Computed values

- fluorite-type cobalt disilicide [Fm3̄m], +2% biaxial strain in the (110) plane: r²SCAN resistivity ρ at 300 K 10.3 μΩ-cm [experiment: unstrained CoSi2 (Fm-3m): resistivity 17.2 μΩ cm (single crystal, 298 K, high residual resistivity from defects)]